DFT results

[transition-state theory on ωB97M-V//r2SCAN+rVV10] a-Si₃N₄ slab terminated by NH₂ (4.3 nm⁻²) and NH (4.3 nm⁻²), reaction N-H* + HfCp(NMe2)3 → N-Hf(C5H5)(NMe2)2* + HNMe2 (HfCp(NMe2)3 = (cyclopentadienyl)tris(dimethylamido)hafnium) at a full inhibitor layer of 1,2,4-triazole (bound by triazole + NH2* → C2H2N3* + NH3; 3.4 per nm²), at a gas pressure of 10 Pa, in a 1.16 nm² simulation cell (remark: not checked against measurements; an unconfirmed saddle; its edge-sharing tetrahedra may be unusually reactive; one patch of a glass that a learned potential made; the slab has a lower form; with estimated vibrations): Arrhenius activation energy referenced to the adsorbed state at 250 °C = 0.61 eV, log10[k(250 °C)/s⁻¹] for the adsorbed precursor state reacting = 7.2, log10 of the reactive sticking probability at 250 °C = -4.9